DFT results

Formula; System; Theory; Remark; Log10 of the net rate per site in s⁻¹, ignoring competing reactions (150 °C); Log10 of the net rate per site in s⁻¹, ignoring competing reactions (250 °C); Log10 of the net rate per site in s⁻¹, ignoring competing reactions (350 °C)
amorphous Si3N4 with 4.3 NH2 and 4.3 NH per nm²; "reaction [C2H3O2]* + Hf(NMe2)4 → NMe2* + [C2H3O2]Hf(NMe2)3 (Hf(NMe2)4 = tetrakis(dimethylamido)hafnium) at a full inhibitor layer of acetic acid (bound by AcOH + NH2* → C2H3O2* + NH3; 4.3 per nm²), 1.16 nm² cell, gas at 10 Pa"; transition-state theory on ωB97M-V//r2SCAN+rVV10; "not checked against measurements; an unconfirmed saddle; its edge-sharing tetrahedra may be unusually reactive; one patch of a glass that a learned potential made; the slab has a lower form; with estimated vibrations"; -15.3; -13.6; -12.4